Simulation summary

When a (100)-oriented surface of tetragonal AgPd₂Sr₂ (P4/mbm) (7.4 Å thick film) is calculated with r2SCAN+SOC, the work function φ is 2.47 eV.

We ran r2SCAN+SOC on a (110)-oriented surface of tetragonal GaZn₄Au (P4/mmm) (7.3 Å thick film) and found that its work function φ is 4.44 eV.

When a (110)-oriented surface of cubic Mg₃Ba (Fm-3m) (22.0 Å thick film) is calculated with N12-SX, the work function φ is 2.37 eV.

We ran HISS+SOC on a (110)-oriented film of Au₄Si (≈8 Å thick, Au → Cd substitution at the outermost Au sites) (remark: doubtful: this k-mesh is coarse for a metal) and found that its work function φ is 3.67 eV.

When a (100) film of MgHf2Ni2 (about 7 Å thick (on the ordered crystal's own axes), with Zr for the outermost Hf) is calculated with DFT-HSE06, the work function φ is 3.79 eV.

We ran DFT (LDA) on a (110)-oriented surface of tetragonal Mn₂NbHf (P4/mmm) (6.5 Å thick film) and found that its work function φ is 4.63 eV.

When a (11-20)-oriented film of NbCaB₄ (≈8 Å thick, Ca → Mg substitution at the outermost Ca sites) is calculated with HISS, the work function φ is 4.47 eV.

When a (101)-oriented surface of tetragonal Sn₄Cu (P4/nbm) (4.3 Å thick film) is calculated with DFT-r2SCAN, the work function φ is 4.43 eV.